Simulation summary

formula  space group  case  functional  remark  result
monticellite (calcium magnesium orthosilicate)  Pnma, No. 62  site: Mg  r2SCAN+U, at the ground state's structure  -  estimated energy gap from the Eu²⁺ 5d level to the bottom of the conduction band 0.69 eV
Si–O–Si dimer capped by NC– on the left and –OH on the right under +0.5% applied strain  -  -  DFT (PBE)  -  ΔE(strain + steric) 0.03 eV per dimer; IE 6.51 eV
Si: the Si(001) surface with 1 B, 2 Cl and 1 H added, structure abcf92  -  -  DFT (r2SCAN)  -  energy relative to the initial configuration 0.01 eV
CrB (chromium monoboride)  Cmcm, No. 63  (010) surface plane  DFT (r2SCAN)  -  surface energy 2.97 J/m²
LuSb2O4Cl  P4212, No. 90  NSP calculation  DFT (r2SCAN)  -  atomic volume 16.3 Å3/atom
CeRh3B2  P6/mmm  -  DFT (PBE)  -  ρ 9.68 g/cc; signed distance to the hull of all other phases (positive above) 0 meV atom⁻¹; cohesion energy 6.36 eV per atom; density of states at the Fermi level 0.76 per eV per atom
lithium-doped Cu2O with a dopant concentration of 10^17.41 cm⁻³, annealed at 490 °C after growth at 490 °C, an anion share of 1 and a hydrogen partial pressure of 10^0 bar  -  -  VASP (PBEsol with hybrid band edges)  hydrogen from H2 or its compound with the anion, whichever gives it the lower chemical potential  acceptor level measured from the valence-band edge 0.145 eV
Ba2Pa6OsIr(111) slab  Fm-3m, No. 225  -  DFT (r2SCAN)  -  electron work function 2.99 eV
Rb2TaSbO6  Fm-3m  -  DFT (r2SCAN)  -  ρ 7.27 g/cc; signed distance to the hull of all other phases (positive above) 58 meV atom⁻¹; cohesion energy 5.14 eV per atom
YF3 (yttrium fluoride)  P-3c1, No. 165  -  DFT (r2SCAN)  -  EST(h⁺) 1.52 eV; self-trapped hole (STH) level above Ev 4.42 eV
LaN (lanthanum nitride)  P3121, No. 152  -  DFT (r2SCAN)  -  calculated bandgap energy 0.59 eV
BaMo(PO4)2  C2/m, No. 12  -  DFT (r2SCAN)  -  magnetic moment 0.00 μB/atom